Computed values

crystal & symmetry & method & atomic volume [A^3/atom] \\
\hline
CaLa$_{2}$O$_{4}$ & #122 & r2SCAN & 14.8 \\
ZnCoAlO$_{4}$ & #91 & r2SCAN+U & 9.4 \\
Cs$_{2}$CdGeSe$_{4}$ & #29 & r2SCAN+rVV10 & 33.0 \\
K$_{2}$Cu$_{3}$O$_{2}$I & #166 & r2SCAN & 24.8 \\